DFT results

Within rev-vdW-DF2, a bilayer of WSSe (S-W-Se from the bottom) on WSSe (Se-W-S from the bottom) sliding from AbA BcB to AbA CaC stacking (under a vertical pressure of 8 GPa, sites lettered from the bottom, anions in capitals) (remark: not checked against measurements; sensitive to the choice of valence shells) is found to have a shear domain wall energy (Frenkel-Kontorova model) of 1.892 eV/nm, a FK-model line energy of a tensile stacking boundary of 2.978 eV/nm and a tensile domain wall width (Frenkel-Kontorova model) of 3.32 nm.
MoSSe bilayer sliding from AbA BcB to AbA CaC stacking, lower layer S-Mo-Se and upper layer Se-Mo-S from the bottom (biaxially strained by +2%, stacking written from the bottom layer up, anion sites capitalized) was studied in optB86b-vdW (remark: not checked against measurements; sensitive to the choice of valence shells), where its shear domain wall energy (Frenkel-Kontorova model) equals 0.860 eV/nm, its FK-model line energy of a tensile stacking boundary equals 1.387 eV/nm and its tensile domain wall width (Frenkel-Kontorova model) equals 5.96 nm.